Simulation summary

| compound | case | functional | remark | energy separation from the monolayer WSe₂ VBM up to the (-1/-2) transition level [eV] |
|---|---|---|---|---|
| V_Se with an added F in the near-interface region of amorphous HfO₂ on a WSe₂ monolayer | 1.6 Å from interface 1 in monolayer WSe₂ | TASK | one site in one model; includes a wider rearrangement of the stack; its depth differs with its charge; the same calculation in HSE06 missed its lab check | 1.30 |